Simulation summary

Within binary-encounter-Bethe (BEB) theory on Hartree-Fock orbitals with an ωB97M-V threshold, gaseous InMe(iBu) (name: isobutyl(methyl)indium) (remark: not checked against measurements) is found to have an electron-impact ionization rate coefficient (Maxwellian electrons, kT = 2 eV) of 1.1e-15 m³/s, an electron-impact ionization rate coefficient (Maxwellian electrons, kT = 3 eV) of 5.8e-15 m³/s, an electron-impact ionization rate coefficient (Maxwellian electrons, kT = 5 eV) of 2.9e-14 m³/s and an electron-impact ionization rate coefficient (Maxwellian electrons, kT = 10 eV) of 1.3e-13 m³/s. Within TASK on r2SCAN geometries, GaAs (F-43m) with O on 3.7% of the As sites (8.1×10²⁰ cm⁻³) (periodic array of neutral dopants, at the undoped r2SCAN lattice, no spin-orbit coupling) (remark: not checked against measurements; one dopant per cell can't show mixed charge states) is found to have a number of free carriers per dopant in the host's bands of 0.00. the gas-phase reaction SiCl(CH3)3 + Si(NH2)(OSiH3)3 → Si(CH3)3(NH2) + SiCl(OSiH3)3 (second reactant: a molecular model of an amino group on oxide; surface modeled: silicon oxynitride) was studied in ωB97M-V//ωB97X-D3(BJ) (remark: not checked against measurements), where its transition-state enthalpy at 298 K (relative to the separated reactants, singlet path, step 1 of 2) equals 72.7 kJ/mol. ruthenium aluminide in Pm-3m, #221 (sheared along [-1-11] on (123), cell otherwise free to relax) was studied in r2SCAN, where its distance between the Ru-Ru neighbours that the load stretches most (at 17.5% shear strain) equals 3.284 Å. Within rev-vdW-DF2, IrI* + * → Ir* + I* on Ir(111), with * a surface site (remark: this method missed its lab check) is found to have an activation barrier from the adsorbed reactant of 0.41 eV. Tetrakis(dimethylamido)hafnium adsorbed on a full inhibitor layer of butanethiol (bound by BuSH → C4H9* + S* + ½ H2; 2.7 per nm²), less one molecule per cell, on bare W(110) slab (lateral cell area 1.48 nm², under 10 Pa of gas) was studied in transition-state theory on optB88-vdW//r2SCAN+rVV10 (remark: not checked against measurements; the inhibitors move aside, over an unknown barrier; with estimated vibrations), where its log10 of the equilibrium fractional coverage by the intact molecule, ignoring reactions (250 °C) equals -6.0. Within ωB97M-V/SMD//B3LYP-D4, the second transition state in the aqueous cleavage of the Ge-H bond of Ge(GeH3)(OH)2-H (a cluster model of germanium) by HF (3 further explicit waters, etchant at 1 mol/L, associative path; at this point: Ge-H breaks and H transfer) is found to have a Ge-H Wiberg bond order (bond to the leaving group) of 0.35, an intrinsic atomic orbital charge on the central Ge of 1.27 e and an intrinsic atomic orbital charge on the leaving H of -0.22 e. An ordered monolayer of the carboxylic acid C13H23F3O2 (R-COOH → RCOO* + ½ H2, R = 12,12,12-trifluorododecyl) on unmodified ruthenium (0001) (1-molecule cell, 3.97 molecules/nm²) was studied in optB88-vdW on rev-vdW-DF2 geometries (remark: not checked against measurements; noisy by about 0.05 eV), where its work function of the uncoated surface equals 5.32 eV. A vacancy–F defect pair (Va_Si–F_C) in 4H-silicon carbide (4H polytype, charge -2, spin 1/2, on the hexagonal site of Si and the quasi-cubic site of C, about C1 symmetry, nucleus: C with 3 Si at 1.79 to 1.80 Å, 3.38 Å from the atom with the most spin) was studied in DD-PBE0 on HSE06 geometries, where its isotropic ¹³C hyperfine coupling a equals 20.8 MHz, its axial ¹³C hyperfine coupling b (A∥ = a + 2b) equals 5.18 MHz and its net spin on the atom (in its Voronoi cell) equals 0.056 electrons. A Be dopant on an Al site in alpha-aluminum oxide (charge state -1, off-center Be, free-carrier scattering neglected, defect concentration 1×10²⁰ cm⁻³, directionally averaged) was studied in HSE06 (partly with r2SCAN force constants) + T-matrix and Boltzmann transport (remark: the same calculation in r2SCAN missed its lab check on dopants that give free carriers; the defect's scattering is probably a little low), where its lattice thermal conductivity at 300 K (with only the defect's force-constant change) equals 32.4 W/(m K). Within HSE06, Zr2InN MAX phase (r²SCAN geometry) is found to have a ballistic conductance per area (across the (0001) plane) of 0.410 ×10¹⁵ S/m², a ballistic conductance per area (across the (10-10) plane) of 0.377 ×10¹⁵ S/m², a ballistic conductance per area (across the (11-20) plane) of 0.374 ×10¹⁵ S/m² and a ballistic conductance per area (across the (10-11) plane) of 0.388 ×10¹⁵ S/m². Within PBEsol on r2SCAN geometries, the recoil ejection of Cl from the surface of H-terminated Si0.5Ge0.5(100)-(2×1) (one H per dimer atom) after addition of 1.6 HCl per nm² (Cl knocked outward at 0° to the surface normal, no atom higher, 1 Cl-Si bond to the substrate, 1.22 nm² supercell at 0 K) (remark: not checked against measurements) is found to have a frozen-atom removal energy (to take neutral Cl far away with every atom frozen) of 4.41 eV. alpha-lanthanum dicarbide (r²SCAN geometry) was studied in PBEsol + Boltzmann transport with a constant relaxation time (remark: the same calculation in r2SCAN missed its lab check on Hall coefficients for a constant mean free path), where its ordinary weak-field Hall coefficient at 295 K (negative if electron-like) (field along a) equals -3.07 ×10⁻¹⁰ m³/C, its ordinary weak-field Hall coefficient at 295 K (negative if electron-like) (field along c) equals -2.48 ×10⁻¹⁰ m³/C and its ordinary weak-field Hall coefficient at 295 K (negative if electron-like) (averaged over directions) equals -2.88 ×10⁻¹⁰ m³/C. diffusion of the Al self-interstitial in bulk RhAl was studied in r2SCAN (remark: this method missed its lab check), where its migration barrier equals 0.19 eV. MnP-structured NiSi(010) with 1 Si adatom/cell (surface unit cell of area 114 Å²) was studied in LAK + Boltzmann transport (remark: the same calculation in r2SCAN missed its lab check on pure metals), where its diffuseness 1 - p of electron scattering (share of drift momentum lost, 0 if specular) equals 0.831, its added resistivity times thickness per surface of a thick film (averaged over current directions) equals 18.07 μΩ cm nm, its added resistivity times thickness per surface of a thick film (current along [100]) equals 14.48 μΩ cm nm, its added resistivity times thickness per surface of a thick film (current along [001]) equals 21.66 μΩ cm nm, its diffuse-scattering cross-section per defect equals 49.1 Å² and its rise in resistivity times thickness over the clean surface's, scaled to one defect per nm² equals 10.68 μΩ cm nm. SrTiO3 perovskite with 2 Gd on Sr sites and 1 strontium vacancy per 4 f.u. (cell relaxed to zero stress, most favorable configuration found, in space group Pm, pseudocubic coordinate system with a ≤ b ≤ c) was studied in PBEsol on r2SCAN+rVV10 geometries (remark: this method missed its lab check), where its optical permittivity along a equals 5.88, its optical permittivity along b equals 5.93 and its optical permittivity along c equals 6.18.